First-principles data

At the r2SCAN+SOC level, the point defect $\mathrm{In_{Mg}}$ in tetragonal MgLaY (space group I4mm) (on 1 of 9 sublattice sites) (remark: doubtful: it includes the strain energy of another functional's geometry) shows an energy of substitution of -1.05 eV.

According to SG4, the point defect $\mathrm{Zn_{Si}}$ in orthorhombic NiSi (space group Pmmn) (on 1 of 16 sublattice sites) has an energy of substitution of 0.57 eV.